DFT results

Compound & System & Theory & Remark & Si 2p3/2 binding energy (referenced to the vacuum level of the adsorbate-free surface, calibrated to one measured line) [eV] & Si 2p3/2 relative binding energy (substrate line set to zero) [eV] \\
\hline
uncovered (100) face of Si0.5Ge0.5, reconstructed into asymmetric dimers with primitive (2×2) periodicity & surface Si atom (bonded to 3 Ge, and to Br of the adsorbate; 0.5 Å below the adsorbate-free surface's top heavy atom) beside reacted HBr (split into Br (on Si) and H (on Ge)), coverage 0.82 × 10¹⁴ cm⁻² & HSE06 ΔSCF on r²SCAN+rVV10 geometries & its lab check passed, but had no case like this; one random arrangement of the alloy; other products may be lower & 104.94 & 0.72 \\
bare β-Si3N4(0001) & Si atom (in SiH2; bonded to 2 H, and to N and Si of the surface) of reacted Si2H6 (split into SiH2 (on N and Si), H (on Si) and SiH3 (on N and Si)), coverage 0.67 per nm² & HSE06 ΔSCF on r²SCAN+rVV10 geometries & its lab check passed, but had no case like this; the surface is metastable, as it has a lower form; other products may be lower & 106.28 & -0.54 \\
H-terminated Si(100)-(2×1) (one H per dimer atom) & surface Si atom (bonded to 4 Si, and to Ni of the adsorbate; 1.1 Å below the adsorbate-free surface's top heavy atom) beside the adsorbed product of the step Si-H* + Ni(acac)2 → Si-Ni(acac)* + Hacac, coverage 0.85 × 10¹⁴ cm⁻² & PBEsol ΔSCF on r²SCAN+rVV10 geometries & its lab check passed, but had no case like this; the product may have lower forms & 104.06 & 0.07 \\